Crystal	Space group	Theory	Result
monoclinic Be2LaScO5	No. 9	SevenNet-l3i5 (machine-learned potential)	GH 52.14 GPa; polycrystalline Young's modulus (Hill) 131.9 GPa; maximum zone-centre phonon frequency ω_max of the modelled cell 861.8 cm-1; VRH Poisson's ratio 0.265; longitudinal sound velocity vl (polycrystalline) 5.980 km s⁻¹; polycrystalline transverse sound velocity 3.383 km s⁻¹
In3Sn	I4/mmm	MACE-MPA-0 (machine-learned potential)	GH 4.05 GPa; polycrystalline Young's modulus (Hill) 11.68 GPa; maximum zone-centre phonon frequency ω_max of the modelled cell 104.8 cm-1; VRH Poisson's ratio 0.442